Computed values

[r²SCAN] monoclinic HfO2, Mg incorporated on the Hf sublattice adjacent to Y incorporated on the Hf sublattice (Mg(Hf)–Y(Hf)): metastable E(-/2-) - E_VBM = 0.96 eV, metastable E(2-/3-) - E_VBM = 0.54 eV